compound  case  functional  result
intermediate complex in the ligand exchange MoHCl4 + BH3 → MoH2Cl3 + BH2Cl in the gas phase  doublet, with both the old and the new bonds, off the path  ωB97X-V  d(B–Cl) for the bond formed by the reaction 1.92 angstrom; B-Cl Mayer bond order (bond formed by the reaction) 0.72
gas-phase TaH2Cl3···BH3 adduct formed prior to ligand exchange to TaH3Cl2 and BH2Cl  singlet state  ωB97X-D3(BJ)  d(B–Cl) for the bond formed by the reaction 3.37 angstrom; B-Cl Mayer bond order (bond formed by the reaction) 0.00
gas-phase WH2Cl3···BH3 adduct formed prior to ligand exchange to WH3Cl2 and BH2Cl  multiplicity = 2  ωB97X-D3(BJ)  d(B–Cl) for the bond formed by the reaction 3.57 angstrom; B-Cl Mayer bond order (bond formed by the reaction) 0.00
transition state of the gas-phase addition MoO2(acac)2 + BCl3 → MoO(BCl2O)(acac)2Cl  singlet path, step 2 of 2; acac: acetylacetonate  ωB97X-D3(BJ)  B-Cl bond length (bond that breaks during the reaction) 2.29 angstrom; Mayer bond order (MBO) of the B–Cl bond cleaved during the reaction 0.36; d(Mo–Cl) for the bond formed by the reaction 2.48 angstrom; Mo-Cl Mayer bond order (bond formed by the reaction) 0.85; d(B–O) for the bond formed by the reaction 1.38 angstrom; B-O Mayer bond order (bond formed by the reaction) 1.13
gas-phase ScH2Cl···BH3 adduct formed prior to ligand exchange to ScH3 and BH2Cl  singlet state  ωB97X-D3(BJ)  d(B–Cl) for the bond formed by the reaction 4.13 angstrom; B-Cl Mayer bond order (bond formed by the reaction) 0.00